r2SCAN gives BaWSe4 (space group I41/amd) (-1% biaxial strain in the (001) plane) a lattice strain Δd/d0 of the (001) planes of 0.440 %.

r2SCAN gives hafnon (HfSiO4) (-3% biaxial strain in the (001) plane) a lattice strain Δd/d0 of the (001) planes of 2.152 %.

r2SCAN predicts that BaNiPF (space group P4/nmm) (+0.8% biaxial strain in the (001) plane) has a lattice strain Δd/d0 of the (001) planes of -0.840 %.

r2SCAN gives In2AlP2As (space group I-4m2) (+0.8% biaxial strain in the (001) plane) a lattice strain Δd/d0 of the (001) planes of -0.867 %.

r2SCAN gives IrRhPt10 (space group I4/mmm) (-1.5% biaxial strain in the (001) plane) a lattice strain Δd/d0 of the (001) planes of 1.880 %.

r2SCAN predicts that Sc2Zr2FeRuCo2 (space group I4mm) (-1.2% biaxial strain in the (001) plane) has a lattice strain Δd/d0 of the (001) planes of 0.707 %.

r2SCAN gives Ca3W2N6 (space group I4/mmm) (-2.4% biaxial strain in the (001) plane) a lattice strain Δd/d0 of the (001) planes of 2.007 %.

r2SCAN predicts that Al3P2As (space group I-4m2) (+0.5% biaxial strain in the (001) plane) has a lattice strain Δd/d0 of the (001) planes of -0.488 %.

HSE06 gives CsRbCd2P2 (space group P4mm) (-1.6% biaxial strain in the (001) plane) a lattice strain Δd/d0 of the (001) planes of 1.947 %.

r2SCAN gives CaCuPtSi2 (space group I-4m2) (+2.4% biaxial strain in the (001) plane) a lattice strain Δd/d0 of the (001) planes of -2.095 %.

r2SCAN gives FrRb2TaO4 (space group I-42m) (+1% biaxial strain in the (001) plane) a lattice strain Δd/d0 of the (001) planes of -1.215 %.

r2SCAN gives Sr2GeO4 (space group I4/mmm) (+1% biaxial strain in the (001) plane) a lattice strain Δd/d0 of the (001) planes of -0.669 %.

r2SCAN predicts that CsSrH2F (space group P4/mmm) (+2% biaxial strain in the (001) plane) has a lattice strain Δd/d0 of the (001) planes of -0.513 %.

r2SCAN gives stannite Cu2ZnGeSe4 (+1% biaxial strain in the (001) plane) a lattice strain Δd/d0 of the (001) planes of -1.203 %.

r2SCAN gives Ti2Ru3Al (space group P4/mmm) (+2.4% biaxial strain in the (001) plane) a lattice strain Δd/d0 of the (001) planes of -1.396 %.

r2SCAN predicts that scheelite-type CaMoO4 (space group I41/a) (+1% biaxial strain in the (001) plane) has a lattice strain Δd/d0 of the (001) planes of -0.740 %.